## Nb8Ir (space group I4/mmm), (100) surface, 4.8 Å film
r2SCAN+SOC results
calculated band gap: 0.00 eV